Calculated properties

LAK on r²SCAN geometries run on amorphous multicomponent oxide with In, Ga and Zn cations in a mole ratio of 2:1:1, Ga atom (bonded to 5 O; 3.74 Å from the defect) at an O vacancy holding one H (charge -1; as H on metal; the missing O was bonded to 2 Ga and 1 Zn; nearest metals Ga at 1.7 Å, Ga at 1.9 Å, Zn at 2.4 Å, Ga at 2.6 Å and Ga at 3.7 Å) (remark: such values missed their lab check; a learned potential made the glass; the structure isn't a minimum in HSE06; metals trap two of the electrons, and in HSE06 such forms are almost never as stable as charge +1) finished: NQCC C_Q for Ga-71 = 6.3 MHz
DFT-r2SCAN run on N_O in amorphous In-Ga-Zn-O (In:Ga:Zn = 3:1:1), at an O position whose bonds measured 2.00 and 2.06 Å to Zn and 2.12 and 2.21 Å to In before the defect was created (remark: a learned potential made the glass; not checked against measurements, and a related check on crystals missed; a single hole may be bound too weakly; one site in one model) finished: effective correlation energy U_eff = 0.13 eV
HISS run on β-silicon nitride (P6_3/m, #176), oxygen–hydrogen defect pair (O_{i}–H_{i}), total magnetization (μB): 1 for q = -2, 0 for q = -3, metastable minimum for q = -2 (remark: one charge is never the lowest (negative U); the pair isn't bound at some charges; such values missed their lab check) finished: emission linewidth at 0 K for electron capture by the -2 charge state = 0.82 eV, full width at half maximum of the emission band at 0 K for hole capture at charge -3 = 0.66 eV
RPBE//r²SCAN+rVV10 run on pristine α-Al2O3(0001), etch step *OH + *OH → *O + H2O(g) (H2O forming from OH and a neighbouring OH; once the site has reacted with 2 HBr), in-plane cell area of 1.37 nm² (remark: not checked against measurements; the initial surface may have a lower form; the product is barely a minimum) finished: activation energy of the reverse reaction starting from the adsorbed products = 0.04 eV